Calculated properties

PdPtAuTa (space group I-4m2) was studied in r2SCAN meta-GGA, where its (ρλ)_ab equals 11.20 10⁻¹⁶ Ω m² and its (ρλ)_c equals 25.13 10⁻¹⁶ Ω m². Within DFT (PBEsol), Mo4RuNb (space group P3m1) is found to have a (ρλ)_ab of 10.54 10⁻¹⁶ Ω m², a (ρλ)_c of 9.393 10⁻¹⁶ Ω m², a Hill-averaged Poisson ratio of 0.319, a longitudinal wave speed cL in a polycrystal of 6.312 km s⁻¹, a polycrystalline transverse sound velocity of 3.256 km s⁻¹ and an elastic-constant Debye temperature TD of 436.7 K. Within r2SCAN meta-GGA, AlPd2Y (space group R-3m) is found to have a (ρλ)_ab of 8.178 10⁻¹⁶ Ω m² and a (ρλ)_c of 16.38 10⁻¹⁶ Ω m². Ti2CO (space group R3m) was studied in r2SCAN meta-GGA, where its (ρλ)_ab equals 31.16 10⁻¹⁶ Ω m² and its (ρλ)_c equals 64.68 10⁻¹⁶ Ω m². Within DFT (PBEsol), bcc V (uniaxially strained by +1.5% along [111], zero transverse strain) is found to have a (ρλ)_ab of 3.430 10⁻¹⁶ Ω m², a (ρλ)_c of 3.347 10⁻¹⁶ Ω m², an E(ε) − E(0) of 2.147 meV per atom and a uniaxial normal stress (compression negative) of 3.461 GPa. AgTi2 (space group I4/mmm) was studied in DFT (PBEsol), where its (ρλ)_ab equals 16.27 10⁻¹⁶ Ω m² and its (ρλ)_c equals 9.894 10⁻¹⁶ Ω m². Within r2SCAN-L, Pd (-1.6% strain applied along the [111] axis) is found to have a (ρλ)_ab of 4.699 10⁻¹⁶ Ω m², a (ρλ)_c of 3.955 10⁻¹⁶ Ω m², an E(ε) − E(0) of 1.683 meV per atom and a uniaxial normal stress (compression negative) of -2.712 GPa. Within DFT (PBEsol), MoTiP2 (space group P-3m1) is found to have a (ρλ)_ab of 15.89 10⁻¹⁶ Ω m² and a (ρλ)_c of 21.44 10⁻¹⁶ Ω m². GaZnAu2Sr (space group I-4m2) was studied in DFT (PBEsol), where its (ρλ)_ab equals 9.384 10⁻¹⁶ Ω m², its (ρλ)_c equals 25.76 10⁻¹⁶ Ω m², its Hill-averaged Poisson ratio equals 0.402, its longitudinal wave speed cL in a polycrystal equals 3.180 km s⁻¹, its polycrystalline transverse sound velocity equals 1.285 km s⁻¹ and its elastic-constant Debye temperature TD equals 156.9 K. Within r2SCAN meta-GGA, AlMoNbTa (space group P4mm) is found to have a (ρλ)_ab of 12.77 10⁻¹⁶ Ω m² and a (ρλ)_c of 21.91 10⁻¹⁶ Ω m². PtRh2Pd (space group I-4m2) was studied in r2SCAN meta-GGA, where its (ρλ)_ab equals 4.448 10⁻¹⁶ Ω m² and its (ρλ)_c equals 6.564 10⁻¹⁶ Ω m². Within r2SCAN meta-GGA, PtAlS2 (space group R-3m) is found to have a (ρλ)_ab of 15.23 10⁻¹⁶ Ω m² and a (ρλ)_c of 30.56 10⁻¹⁶ Ω m².